Simulation summary

rVV10 run on HfSn2S4Se2 in Cm, +2.4% biaxial strain in the (001) plane finished: atomic volume = 25.4 Å³/atom
hybrid DFT (HSE06) run on WMo2Cr in F-43m, -2.25% biaxial strain in the (001) plane finished: atomic volume = 14.1 Å³/atom